Calculated properties

Task: estimate the r²SCAN result for the (100) surface of Cu2GeTe2S (Imm2).
Answer: surface energy 0.34 J m⁻²

Q: What does TASK give for Be2N3H3B2F4 (R3)?
A: The excess of the minimum direct energy gap over E_g (DFT, TASK functional) is 0.00 eV.

Q: What does r²SCAN+rVV10 give for the (100) surface of CaPb4Te5 (I4/m)?
A: The surface energy is 0.44 J m⁻².

Task: estimate the HSE result for VZnN2 (I-42d).
Answer: theoretical band gap 0.74 eV

Task: estimate the r²SCAN result for NbScMg2O6 (R3).
Answer: bulk modulus B 168 GPa

Q: What does HSE give for ZnMnGa4S8 (P-4)?
A: The theoretical band gap is 3.43 eV.

Task: estimate the r²SCANh result for Mo3ZnTe4 (P1).
Answer: average volume per atom 24.2 A^3/atom

Task: estimate the r²SCAN result for the (10-17) surface of In2Hf3P2 (R-3m).
Answer: surface energy 0.66 J m⁻²